Task: estimate the HSE06 result for ReSbOF10 (space group Cmmm, no. 65).
Answer: calculated band gap E_g 4.37 eV

Task: estimate the r2SCAN result for Pt2RuZr (space group P4/mmm, no. 123).
Answer: average Bader volume of Zr 11.5 Å^3, average Bader volume of Ru 15.7 Å^3 and average Bader volume of Pt 18.0 Å^3

Q: What does r2SCAN give for Na2HgPb (space group F-43m)?
A: The ΔE_f is -0.25 eV/atom.

Task: estimate the r2SCAN result for ordered Cs0.25K0.25Na0.5Li3SiO4 (space group I4/m, no. 87).
Answer: C16 -7.1 GPa